Computed values

Formula & Case & Method & Lattice parameter along the a axis [Å] & Cell length c [Å] & ρ$_{calc}$ [g/cm³] & Mean distance to the closest neighbouring atom [Å] & Shortest bond length from W to its first coordination sphere [Å] & Longest W bond length in the first coordination shell [Å] & measured \\
\hline
delta-tungsten monocarbide & P = 5 GPa & DFT (PBEsol) & 2.886 & 2.818 & 16.00 & 2.182 & 2.182 & 2.182 & WC (P-6m2) at ambient pressure: density = 15.7 g/cm³ (pore-free); WC (α, hexagonal, P-6m2) at ambient pressure: a = 2.906, c = 2.839 Å \\